DFT results

AlTaO4 [I-4m2] was studied in DFT (PBE), where its calculated band gap equals 2.44 eV.
Within HSE06@PBE, rhombohedral zinc(II) chloride [R-3m, #166] (at 1.5 GPa) is found to have a calculated band gap of 5.69 eV.